Pt (111), bare, MoO2Cl2 adsorbed, 1.07 nm² of surface per supercell by r2SCAN+rVV10 (remark: its electronic state is in doubt; the adsorbed molecule has a nearly broken bond) → shortest Mo–Pt distance between the molecule and the surface (Mo in the molecule, Pt in the surface) 2.48 Å, shortest Cl–Pt distance between the molecule and the surface (Cl in the molecule, Pt in the surface) 2.33 Å, shortest O–Pt distance between the molecule and the surface (O in the molecule, Pt in the surface) 2.10 Å, Δd_max(Mo–Cl)/d0 upon adsorption 22 %, adsorbate net charge from Bader analysis -0.21 e